intergranular fluorine diffusion along the Σ3(111)[1$\bar{1}$0] symmetrical tilt boundary in fcc aluminum
functional: r2SCAN
remark: this method missed its lab check
F_Al–V_Al pair migration barrier along [1$\bar{1}$0]: 0.99 eV
F_Al–V_Al pair migration barrier along [11$\bar{2}$]: 0.99 eV
energy barrier for interstitial fluorine migration parallel to [1$\bar{1}$0]: 0.51 eV
energy barrier for interstitial fluorine migration parallel to [11$\bar{2}$]: 0.51 eV

surface step Rh(hfac)* + H* → Rh* + Hhfac* on Rh(100), Hhfac: hexafluoroacetylacetone (enol), hfac: hexafluoroacetylacetonate
functional: rev-vdW-DF2
remark: this method missed its lab check; a bond is so stretched that an adsorbate may be little more than its pieces
activation energy relative to the separately adsorbed reactants: 1.19 eV

interstitial H in amorphous In2O3 (in cells of 150 atoms)
functional: DD-PBE0
remark: a learned potential made the glass; the activation energy is too high, to judge by measurements on In-Ga-Zn oxides
SD across samples of the long-range migration barrier (from the deepest site), charge +1: 0.11 eV

hexagonal TaN (tantalum nitride) (P$\bar{6}$m2), Ar trapped at a vacancy of Ta, Ar next to 6 N and 8 Ta
functional: RPBE on rescaled r2SCAN geometries
remark: not checked against measurements; the small cell strains the interstitial, raising its energy; a lower, broken-up form of the interstitial isn't counted
interstitial Ar–vacancy binding energy without zero-point correction (positive = attractive): 9.73 eV
vacancy trap binding energy for the argon interstitial (attraction positive, r2SCAN ZPVE included): 9.75 eV

amorphous In-Ga-Zn oxide (In:Ga:Zn = 5:1:6), O atom (neighbours Zn at 2.15 Å (which has 4 O), In at 2.15 Å (6 O), In at 2.17 Å (5 O), In at 2.31 Å (3 O), Zn at 2.39 Å (5 O); 4.4 Å from the defect) at an O vacancy holding one H (charge 0; as H on metal; the missing O was bonded to 1 In, 1 Ga and 1 Zn; nearest metals Ga at 2.0 Å, In at 2.1 Å, Zn at 2.5 Å, Zn at 3.3 Å and Zn at 3.7 Å)
functional: LAK on r2SCAN geometries
remark: not checked against measurements; a learned potential made the glass; it may ionize in a larger cell; this form is never the stable one in HSE06
¹⁷O isotropic hyperfine coupling constant: -48.6 MHz
smallest-magnitude principal component of the oxygen-17 hyperfine interaction: -37.5 MHz
¹⁷O HFC tensor principal value of intermediate magnitude: -37.7 MHz
largest-magnitude principal component of the oxygen-17 hyperfine interaction: -70.5 MHz

SiO$_2$ on Si$_{0.75}$Ge$_{0.25}$(001) pseudomorphic to Si, Si dangling bond (backed by two Si and one Ge, a centre of the Pb family) with N in place of the Si near the interface, 0.9 Å into the Si0.75Ge0.25 from interface 1
functional: HISS
remark: one site in one model; shallow levels aren't counted
stable charge state for E$_F$ from E$_V$ to E$_C$ in Si$_{0.75}$Ge$_{0.25}$: 0.00 e

HfZrO$_4$ (HZO) (Pc), $\mathrm{Rh_{Hf}}$ center, polar orthorhombic phase, Hf and Zr in alternate (001) planes, charge 0, spin 1/2, about C1 symmetry, nucleus: O with 1 Rh at 1.94 Å and 2 Zr at 2.06 to 2.21 Å, 1.94 Å from the atom with the most spin
functional: DD-PBE0 on HSE06 geometries
¹⁷O A$_{iso}$: -13.0 MHz
anisotropic part b of the ¹⁷O hyperfine interaction (A∥ = a$_{iso}$ + 2b): -13.9 MHz
oxygen-17 quadrupole coupling constant (QCC): -6.69 MHz
net unpaired spin inside the atomic Voronoi polyhedron: 0.068 electrons

interstitial-type H defect near the interface of an orthorhombic Hf$_{0.5}$Zr$_{0.5}$O$_2$(100) layer on non-crystalline SiO$_2$, 6.2 Å into the orthorhombic Hf0.5Zr0.5O2 from interface 2, bonded to 1 O at charge +1, bonded to 1 Hf + 1 Zr at charge -1, Fermi level at the VBM of orthorhombic Hf0.5Zr0.5O2, against H2 molecules
functional: HISS
remark: one site in one model; its depth differs with its charge; not checked against measurements
E$_{form}$(q = +1): -3.39 eV

an O vacancy holding one H in amorphous In-Mg oxide (In:Mg = 5:1), mean over sites
functional: HISS + transition-state theory with r2SCAN prefactors
remark: a learned potential made the glass; not checked against measurements
log10 of the hop rate (s⁻¹) for the lowest-barrier jump of metal-bound H to form a hydroxyl, charge state +1, 100 °C: -3.7
log10 of the hop rate (s⁻¹) for the lowest-barrier jump of metal-bound H to form a hydroxyl, charge state +1, 250 °C: 1.0
log10 of the hop rate (s⁻¹) for the lowest-barrier jump of metal-bound H to form a hydroxyl, charge state +1, 400 °C: 3.8

baddeleyite (zirconia), $\mathrm{Y_{Zr}}$–$\mathrm{Y_{Zr}}$ center, in its lowest form at each charge
functional: r2SCAN
remark: not checked against measurements
lowest eigenvalue of the elastic dipole tensor in charge state 0 (positive for lattice expansion): 6.6 eV
intermediate eigenvalue of the elastic dipole tensor in charge state 0 (positive for lattice expansion): 17.7 eV
maximum eigenvalue of the elastic dipole tensor P$_{ij}$ for q = 0 (positive = expansive): 23.6 eV

ferroelectric o-phase (Pca21) Hf$_{0.5}$Zr$_{0.5}$O$_2$ (001) layer between two grounded Ta-terminated TaN (111) contacts, 8 cation planes thick, ordered alloy, rock-salt TaN strained to fit the film, abrupt single-domain model, polarization counted from cubic fluorite, with 1/2 O added for each outermost cation at its top interface, at the top electrode
functional: LDA on r2SCAN+rVV10 geometries
remark: the same calculation in r2SCAN+rVV10 missed its lab check; an electrode reconstructed; includes any change in the interface's bonding
change in electron Schottky barrier height on polarization reversal (P away from minus toward the electrode): -0.38 eV

(101)-oriented alpha-cristobalite SiO$_2$ with a silanol number of 4.9 OH/nm2 (all single silanols), reaction O-Al(OiPr)2* + H2O → O-Al(OH)(OiPr)* + iPrOH (co-reactant's ligand exchange; following O-H* + Al(OiPr)3 → O-Al(OiPr)2* + iPrOH; the grafted Al is bonded to one O and one OH of the surface), 1.63 nm² cell
functional: RPBE//r2SCAN+rVV10
remark: not checked against measurements
ΔE$_{ads}$ of the pre-reaction complex (negative when bound): -0.60 eV
reaction energy with reactants and products at infinite separation: 0.67 eV
energy of the separated products relative to the separated reactants for the best site identified: -0.24 eV
relative energy of the adsorbed product state before desorption (separated reactants = 0): -0.54 eV
ΔE for desorption of the volatile product: 1.20 eV